Q: What does r2SCAN meta-GGA give for Sc$_2$In$_3$ (space group Fdd2)?
A: The K$_0$ is 70 GPa.

Task: estimate the r2SCAN meta-GGA result for Cu3Ag (space group P21/m).
Answer: K$_0$ 139 GPa